Simulation summary

Formula	Symmetry	Case	Theory	Remark	Result
W<sub>5</sub>Ag	Cmmm	(001) plane strained biaxially by -1%	HISS	-	density of electronic states g(E) within roughly 0.2 eV on either side of the Fermi level 0.447 states/eV per atom; energy difference ΔE with respect to the unstrained lattice 5.672 meV atom⁻¹; average in-plane normal stress (+ tensile, − compressive) -5.821 GPa
InAl3P2As2	R3m	-	DFT-PBEsol	without LO-TO splitting	maximum zone-center phonon frequency (no LO-TO splitting) 444 1/cm